First-principles data

revPBE+D3 predicts that epsilon-Au3In has a DOS within ~0.2 eV of EF of 0.298 states/eV per atom.
WC gives the (110) body-centered cubic Mo surface (film thickness 6.6 Å) a DOS within ~0.2 eV of EF of 1.002 states/eV per atom.
WC gives the (010) intermetallic TaW surface in Cmmm, orthorhombic (film thickness 13.9 Å) a DOS within ~0.2 eV of EF of 0.852 states/eV per atom.
r2SCAN predicts that the (111) bcc Cr surface (film thickness 4.9 Å) has a DOS within ~0.2 eV of EF of 1.178 states/eV per atom.
PBE predicts that the (100) facet of titanium ruthenium oxide (TiRuO4) in Cmmm, orthorhombic (film thickness 12.9 Å) has a DOS within ~0.2 eV of EF of 0.667 states/eV per atom.
PBE gives rock-salt HfN in Fm-3m a DOS within ~0.2 eV of EF of 0.313 states/eV per atom and an average band velocity magnitude at EF of 10.66 10⁵ m/s.
PBE predicts that a (001)-oriented slab of aluminum arsenide (AlAs) (ca. 8 Å thick) has a DOS within ~0.2 eV of EF of 0.528 states/eV per atom.
rVV10 gives the (001) α-MoSi2 surface (film thickness 7.8 Å) a DOS within ~0.2 eV of EF of 0.471 states/eV per atom.
vdW-DF-cx predicts that the (11-20) surface of TiRh in R-3m (7.3 Å film) has a DOS within ~0.2 eV of EF of 1.158 states/eV per atom.
PBE predicts that intermetallic TiTaW2 in Cmm2, orthorhombic has a DOS within ~0.2 eV of EF of 1.090 states/eV per atom and an average band velocity magnitude at EF of 3.750 10⁵ m/s.
r2SCAN gives the (100) FeB-type HfSi surface (film thickness 10.2 Å) a DOS within ~0.2 eV of EF of 0.482 states/eV per atom.
LDA predicts that the (11-20) surface of AuAgIn in R3m (6.2 Å film) (remark: doubtful: the k-mesh, or the interpolation on it, may be too coarse) has a DOS within ~0.2 eV of EF of 0.404 states/eV per atom.
LDA predicts that the (001) rock-salt CHf surface (film thickness 7.0 Å) has a DOS within ~0.2 eV of EF of 0.174 states/eV per atom.
PBEsol predicts that Ti2Ag in I4/mmm has a DOS within ~0.2 eV of EF of 0.722 states/eV per atom and an average band velocity magnitude at EF of 3.294 10⁵ m/s.
PBEsol gives the (110) beta-SiZr surface (film thickness 14.0 Å) a DOS within ~0.2 eV of EF of 0.629 states/eV per atom.
PBEsol predicts that the (001) surface of TiB in Pnma (11.3 Å film) has a DOS within ~0.2 eV of EF of 0.694 states/eV per atom.
PBE gives the (110) facet of titanium vanadium silicide (TiVSi4) in F222, orthorhombic (film thickness 6.1 Å) a DOS within ~0.2 eV of EF of 0.886 states/eV per atom.
PBEsol predicts that the (11-20) surface of C40 TaSi2 in P6222 (8.7 Å film) has a DOS within ~0.2 eV of EF of 0.324 states/eV per atom.
PBEsol+SOC predicts that the (010) facet of platinum germanide (PtGe2) in Pnnm, orthorhombic (film thickness 15.5 Å) has a DOS within ~0.2 eV of EF of 0.430 states/eV per atom.
PBE gives yttrium silver silicide (YAgSi) in P-62m, hexagonal (remark: doubtful) a DOS within ~0.2 eV of EF of 0.158 states/eV per atom.
PBE gives the (0001) intermetallic W4Cr surface in R-3m, rhombohedral (film thickness 9.0 Å) a DOS within ~0.2 eV of EF of 0.939 states/eV per atom.
PBE gives the (001) intermetallic TiW4 surface in C2/m, monoclinic (film thickness 8.2 Å) a DOS within ~0.2 eV of EF of 0.938 states/eV per atom.
PBEsol predicts that TaNbP2 in Pmm2 (remark: doubtful) has a DOS within ~0.2 eV of EF of 0.110 states/eV per atom.
PBE predicts that a (0001)-oriented slab of gallium phosphide (GaP) (≈13 Å thick, Ga → B substitution at the outermost Ga sites) has a DOS within ~0.2 eV of EF of 0.449 states/eV per atom.